DFT results

When a Si dangling bond with two Ge back bonds and one Si back bond near the interface between a HfO2/SiO2 stack and Si0.75Ge0.25(001) strained to the Si lattice constant (depth 0.6 Å in Si0.75Ge0.25, interface 4 = lower (001) Si0.75Ge0.25 face meeting SiO2) is calculated with HSE06 (remark: one site in one model; this method failed its lab check on Si and SiC), the optical (vertical) defect level for charge 0 → -1, referenced to the valence band edge of Si0.75Ge0.25 is 0.86 eV, the E(q = -1, geometry of q = 0) − E(q = -1, relaxed geometry) is 0.37 eV, the optical (vertical) defect level for charge -1 → 0, referenced to the valence band edge of Si0.75Ge0.25 is 0.03 eV, the E(q = 0, geometry of q = -1) − E(q = 0, relaxed geometry) is 0.46 eV and the mass-weighted distortion ΔQ (0/-1) is 3.3 amu^½ Å.
We ran HSE06 on a Ge monovacancy in the vicinity of the Si0.75Ge0.25(001)/SiO2 interface with Si0.75Ge0.25 epitaxially strained to Si (0.5 Å into Si0.75Ge0.25 from interface 1, local environment 1 Ge + 3 Si) (remark: one site in one model; one charge is only metastable; includes a wider rearrangement of the stack; this method missed its lab check; includes rebonding) and found that its optical (vertical) defect level for charge -1 → 0, referenced to the valence band edge of Si0.75Ge0.25 is 0.80 eV, its E(q = 0, geometry of q = -1) − E(q = 0, relaxed geometry) is 0.80 eV and its mass-weighted distortion ΔQ (0/-1) is 11.1 amu^½ Å.
We ran HSE06 on interstitial H near the interface of pseudomorphic Si on Si0.75Ge0.25(001) (8.2 Å into the Si0.75Ge0.25 from interface 1, bonded to 2 Si at charge +1, bonded to 1 Si at charge -1) (remark: one site in one model; a metastable level; this method missed its lab check) and found that its optical (vertical) defect level for charge +1 → 0, referenced to the valence band edge of Si0.75Ge0.25 is 0.81 eV, its E(q = 0, geometry of q = +1) − E(q = 0, relaxed geometry) is 0.05 eV, its optical (vertical) defect level for charge 0 → +1, referenced to the valence band edge of Si0.75Ge0.25 is 0.70 eV, its E(q = +1, geometry of q = 0) − E(q = +1, relaxed geometry) is 0.05 eV and its mass-weighted distortion ΔQ (+1/0) is 0.9 amu^½ Å.